First-principles data

| Crystal | Space group | Case | Theory | Remark | Result |
|---|---|---|---|---|---|
| H(ads) on Mo(321) predosed with B to 16.2 atoms per nm² | - | lateral cell area: 1.11 nm² | optB88-vdW//rev-vdW-DF2 | the same calculation in rev-vdW-DF2 missed its lab check on clean surfaces; the search may have missed a lower arrangement of the layer | formation energy (against H2(g)) -0.58 eV; change in adsorption energy from the clean surface (positive if weaker) 0.17 eV |
| SiH₂I on Si-terminated C54 TiSi₂(111) with 8.8 preadsorbed Br atoms per nm² | - | lateral cell area: 1.36 nm² | rev-vdW-DF2 | the surface itself rearranges; an adsorbed state may be short-lived; the layer has a lower arrangement that the search missed; the search may have missed a lower arrangement of the layer; may include a further rebuilding of the surface; the layer is metastable | net Bader charge on the adsorbate 0.08 e; work function change on adsorption -0.04 eV; highest harmonic wavenumber of the adsorbate 2179 cm-1 |
| RuAl | Pm-3m | Cu-Cu pair (Cu on Ru's site), CsCl type structure, 108-site supercell, 5.19 Å apart, on lattice sites 5.17 Å apart, sharing 1 host neighbour | DFT (r2SCAN) | not checked against measurements | binding energy (positive if they attract) -0.019 eV |
| GaN | - | indium–manganese complex (In_{Ga}–Mn_{Ga}), charge +1, spin 3/2, about C1 symmetry, nucleus: Ga with 4 N at 1.93 to 1.97 Å, 3.21 Å from the atom with the most spin | PBEsol on HSE06 geometries | the isotropic part lacks core polarization | isotropic ⁶⁹Ga hyperfine coupling a 28.9 MHz; axial ⁶⁹Ga hyperfine coupling b (A∥ = a + 2b) 2.01 MHz |
| InP | - | platinum replacing indium (Pt_{In}), charge +1, spin 1, about Cs symmetry, nucleus: In with 4 P at 2.55 to 2.59 Å, 4.18 Å from the atom with the most spin, mean of 2 alike | hybrid DFT (HSE06) | the ground state is unsure; the isotropic part lacks core polarization | principal ¹¹⁵In hyperfine value (smallest in size) 9.63 MHz; principal ¹¹⁵In hyperfine value (middle in size) 10.8 MHz; principal ¹¹⁵In hyperfine value (largest in size) 28.6 MHz |
| the reaction TaF5* → TaF4* + F* on Si-terminated TaSi2(10-12) precovered with 7.9 Cl per nm² | - | 1.53 nm² cell | harmonic transition-state theory on optB88-vdW//rev-vdW-DF2 | the same calculation in rev-vdW-DF2 missed its lab check on clean surfaces' barriers; the surface itself rearranges; the layer rearranges into a lower form than its reference; counts from the reactant's rearranged layer; the top may be too high, as its layer is in a higher form than the reactant's; may include a further rebuilding of the surface; may be too fast, as any rise to the separated fragments isn't counted | log10 of the forward rate constant in s⁻¹ (200 °C) -7.1; log10 of the forward rate constant in s⁻¹ (300 °C) -3.9; log10 of the forward rate constant in s⁻¹ (400 °C) -1.7 |
| bixbyite In₂O₃ | - | silver replacing indium (Ag_{In}), charge +1, spin 1/2, on the In site with 6 O at a mean 2.18 Å, about Ci symmetry, nucleus: In with 6 O at 2.13 to 2.28 Å, 3.37 Å from the atom with the most spin, mean of 2 alike | hybrid DFT (HSE06) | - | quadrupole coupling eQVzz/h of ¹¹⁵In 173 MHz; field-gradient asymmetry η 0.58; net spin on the atom (in its Voronoi cell) -0.003 electrons; net s spin on the atom (in its PAW sphere) -0.002 electrons; net p spin on the atom (in its PAW sphere) -0.002 electrons |
| N-decorated O vacancy near the interface of amorphous SiO₂ on amorphous InGaZnO₄ | - | z = 6.3 Å into amorphous InGaZnO₄, with z = 0 at interface 2 | HISS | one site in one model; an unsure charge correction; a lower structure may be missing; not checked against measurements | binding energy (positive if bound) relative to a free N atom (Fermi level at the CBM of amorphous InGaZnO4) 4.27 eV |
| silicon (amorphous, hydrogenated, 10 at.% H, cell formula H₁₂Si₁₀₈) | - | reaction Si-H + H2S → Si-SH + H2 of one molecule with one Si-H bond, at one 1.5 Å bond picked for a low transition state, with the attacked Si bonded to 1 H and 3 Si, and the leaving H to 1 Si, at the transition state | r2SCAN+rVV10 | a learned potential made the glass; the highest of 3 saddles; a higher saddle may lie on the way; the gap nearly closes, so one determinant may be unreliable | Bader charge of the attacked Si -0.01 e; Bader charge of the leaving H -0.02 e; Bader charge of the molecule's S -0.41 e; Bader charge of the transferred H -0.01 e |
| Al,V co-doped antipolar orthorhombic Pbca HfO₂ with 9.38% Al and 9.38% V on the cation sites | - | fully relaxed, single Hf₂₆Al₃V₃O₆₄ SQS | r2SCAN+rVV10 | not checked against measurements | shortest edge of the pseudocubic cell 4.941 Å; middle edge of the pseudocubic cell 5.025 Å; longest edge of the pseudocubic cell 5.176 Å |
| Rh(cyclo[C(CHCH₃)CHCHCHCH])(1,3-chd) on the Rh(100) surface | - | chd: 1,3-cyclohexadiene | optB88-vdW//rev-vdW-DF2 | the same calculation in rev-vdW-DF2 missed its lab check; a bond is so stretched that an adsorbate may be little more than its pieces; an adsorbate's ring lies on the surface, and has nearly left its metal | formation energy (against Rh(s), CH4(g) and H2(g)) 9.30 eV |
| amorphous oxide with a metal composition of In:Ga:Zn = 1:3:2 | - | O atom (neighbours Ga at 1.84 Å (which has 4 O), Ga at 1.86 Å (4 O), In at 2.24 Å (5 O); 2.74 Å from the defect) at an O vacancy holding one H (charge +1; as H on metal; the missing O was bonded to 2 In and 1 Ga; nearest metals In at 1.9 Å, In at 2.1 Å, Ga at 2.8 Å, Zn at 3.3 Å and Ga at 3.4 Å) | r2SCAN ΔSCF | not checked against measurements; a learned potential made the glass; without the cell's charged background, about 0.2 eV higher per unit of positive charge | core-level O 1s binding-energy shift (relative to its element's mean in the defect-free film) 0.42 eV |